Simulation summary

We ran r2SCAN with HSE06's shift on amorphous In50Ge30Si20 oxide (remark: a learned potential made the glass) and found that its computed Tauc gap is 3.17 eV and its refractive index at 633 nm is 1.859.

We ran r2SCAN with HSE06's shift on a-Al0.52B0.48O1.018N0.321 (remark: a learned potential made the glass) and found that its computed Tauc gap is 5.42 eV and its refractive index at 633 nm is 1.705.

We ran r2SCAN with HSE06's shift on amorphous 72.7HfO2-21.2Ta2O5-6.1SiO2 (mol%) (remark: a learned potential made the glass) and found that its computed Tauc gap is 4.75 eV and its refractive index at 633 nm is 2.095.

We ran r2SCAN with HSE06's shift on amorphous 62SiO2-31MgO-7Y2O3 (mol%) (remark: a learned potential made the glass) and found that its computed Tauc gap is 6.43 eV and its refractive index at 633 nm is 1.616.

We ran r2SCAN with HSE06's shift on amorphous Sn55In23Zn13Hf9 oxide (remark: a learned potential made the glass) and found that its computed Tauc gap is 2.43 eV and its refractive index at 633 nm is 2.065.

When a-In12Te71S11Se6 is calculated with r2SCAN with HSE06's shift (remark: a learned potential made the glass; this method failed a lab check: Tauc gap, between like materials), the computed Tauc gap is 0.575 eV.

When amorphous 62.3SiO2-28.4MgO-9.3B2O3 (mol%) is calculated with r2SCAN with HSE06's shift (remark: a learned potential made the glass), the computed Tauc gap is 6.56 eV and the refractive index at 633 nm is 1.530.

When a-Al0.39Hf0.33Zr0.28O1.427N0.252 is calculated with r2SCAN with HSE06's shift (remark: a learned potential made the glass), the computed Tauc gap is 4.32 eV and the refractive index at 633 nm is 2.081.

We ran r2SCAN with HSE06's shift on amorphous Ge43Sb6S28Te23 (remark: a learned potential made the glass; this method failed a lab check: Tauc gap, between like materials) and found that its computed Tauc gap is 0.672 eV.

When a-Si22Ge20Te58 is calculated with r2SCAN with HSE06's shift (remark: a learned potential made the glass; this method failed a lab check: Tauc gap, between like materials), the computed Tauc gap is 0.788 eV.

When amorphous Si52Al48 oxynitride with 48% N is calculated with r2SCAN with HSE06's shift (remark: a learned potential made the glass), the computed Tauc gap is 5.06 eV and the refractive index at 633 nm is 1.812.

When a-Al0.43Hf0.29Zr0.28O1.276N0.339 is calculated with r2SCAN with HSE06's shift (remark: a learned potential made the glass), the computed Tauc gap is 4.12 eV and the refractive index at 633 nm is 2.124.